gaseous Ta(CH3O)(NH2)4
functional: ωB97X-D3(BJ)
dipole moment μ: 0.59 D

step BH₃* → BH₂* + H* on hfac-precovered Ir(111) (1.9 hfac/nm²), 1.61 nm² cell, hfac: hexafluoroacetylacetonate
functional: RPBE//rev-vdW-DF2
remark: no saddle was found on the path
Ea along the proposed path (from the adsorbed reactant): 0.23 eV
maximum energy along the proposed path relative to the separately adsorbed products: 0.17 eV

the reaction CH3CH2I* → C2H5* + I* on Ru(0001) precovered with 5.9 CH3 per nm², 1.02 nm² cell
functional: RPBE//rev-vdW-DF2
remark: any barrier to entering the layer is left out
transition-state energy relative to the gas-phase reactant: 0.26 eV

RuO₂ in P4₂/mnm, phosphorus trapped by the ruthenium vacancy, P next to 6 O, including the vacancy's formation, P taken from P2 gas, removed Ru referred to the pure element
functional: r2SCAN+rVV10 on rescaled r2SCAN geometries
remark: not checked against measurements; run without spin, though r2SCAN would give the crystal moments
E_sol (no ZPE): -3.10 eV
heat of solution with the ZPE correction calculated in r2SCAN: -3.04 eV

gaseous Nb(NMe2)5, name: pentakis(dimethylamido)niobium
functional: binary-encounter-Bethe (BEB) theory on G0W0 levels//ωB97X-D3(BJ)
remark: not checked against measurements
electron-impact total ionization cross section (TICS) at 8 eV: 0.339 Å²
electron-impact total ionization cross section (TICS) at 10 eV: 2.14 Å²
electron-impact total ionization cross section (TICS) at 12 eV: 4.42 Å²
electron-impact total ionization cross section (TICS) at 15 eV: 9.67 Å²
electron-impact total ionization cross section (TICS) at 20 eV: 21.0 Å²
electron-impact total ionization cross section (TICS) at 30 eV: 36.9 Å²

bare monoclinic HfO2(001), surface O atom (bonded to 2 Hf; 0.2 Å below the adsorbate-free surface's top heavy atom) beside reacted SiCl4 (split into Cl3Si (on Hf and O) and Cl (on Hf)), coverage 0.95 per nm²
functional: r2SCAN+rVV10
remark: the surface is metastable, as it has a lower form; includes a rearrangement of the slab; other products may be lower
length of the shortest oxygen–hafnium bond: 1.95 Å
maximum O–Hf bond length: 2.00 Å

amorphous In-Ga oxide (In:Ga = 1:1), O atom (bonded to 2 In and 1 Ga; 3.02 Å from the defect) at an O vacancy (charge +2; the missing O was bonded to 3 In and 1 Ga; nearest metals In at 2.3 Å, Ga at 2.4 Å, In at 2.6 Å, In at 2.8 Å and In at 3.8 Å)
functional: HSE06 on r2SCAN geometries
remark: such values missed their lab check; a learned potential made the glass
¹⁷O NMR quadrupolar coupling parameter C_Q: 5.21 MHz

hydroxylated (101) face of α-cristobalite SiO₂ with 4.9 OH nm⁻² present as single silanols, band of the umbrella of CH3 bonded to N (6 modes per cell) at the reacting site before the step O-Mo(NMe2)3* → O-MoH(NMe2)2* + MeN=CH2 (earlier: Mo(NMe2)4 binds at O-H and loses NMe2 as HNMe2), 1.6 nm² cell
functional: rev-vdW-DF2
remark: such values missed their lab check in r2SCAN+rVV10
intensity-weighted ⟨ν̃_harm⟩: 1386 1/cm

β-Si₃N₄(0001), bare and reconstructed, one impact of a neutral 25 eV H atom, incident along the normal, on a line that passes 1.78 Å from N 0.8 Å below the top and 0.46 Å from Si 1.9 Å below the top, slab at 0 K, depths below the host's highest atom, negative above it
functional: r2SCAN molecular dynamics
remark: one trajectory, not a mean
substrate kinetic energy Ek at 65.4 fs: 0.87 eV

unmodified AlN (101̄0) surface, ordered monolayer of the sulfonic acid C10H5F17O3S (R-SO3H → RSO3* + H*, R = 1H,1H,2H,2H-perfluorodecyl, H* on a surface anion)
functional: rev-vdW-DF2
remark: this kind of calculation missed its lab check
energetically most favorable coverage on a per-molecule basis (out of 2.16, 2.59 and 3.24): 3.24 molecules/nm²

cleavage of Si₃H₈* into SiH₃SiHSiH₃* and H* on CsCl-structured RuSi(110) with Ru/Si termination and 7.2 preadsorbed Cl per nm², 0.97 nm² cell
functional: RPBE//rev-vdW-DF2
remark: not checked against measurements; the surface itself rearranges; the layer rearranges into a higher form than its reference, and a lower one may exist; it may split as it lands; an adsorbate has partly split; an adsorbed state may be short-lived
energy of reaction with all species adsorbed separately: 0.30 eV

exit-channel complex of the protolysis IrF₆(g) + CH₃SH(g) → Ir(CH₃S)F₅(g) + HF(g), quartet
functional: ωB97X-D3(BJ)
H-F internuclear distance for the bond formed in going from reactants to products: 0.96 Å
Mayer bond order of the H–F bond formed in the reaction: 0.88